Calculations on Cs2H2SSe (space group P-1) (at 1.5 GPa) with HSE yield an optical absorption threshold at 10 per micron of 5.030 eV, an optical reflectivity at a wavelength of 589 nm of 9.521 %, a refractive index n (λ = 589 nm) of 1.893, an optical extinction coefficient at a wavelength of 589 nm of 0.000, a refractive index n (λ = 193 nm) of 2.300 and an optical extinction coefficient at a wavelength of 193 nm of 0.807.